DFT results

Task: estimate the optB88-vdW//rev-vdW-DF2 result for the formation of HCO* and OH* from HCOOH* on ruthenium (0001) precovered with CH<sub>2</sub>CHCH<sub>2</sub> at an areal density of 2.9 × 10¹⁴ cm⁻² (supercell area of 1.02 nm²) (remark: the same calculation in rev-vdW-DF2 missed its lab check on clean surfaces' barriers; an adsorbed state may be short-lived).
Answer: reverse E<sub>a</sub> relative to isolated adsorbed products 0.55 eV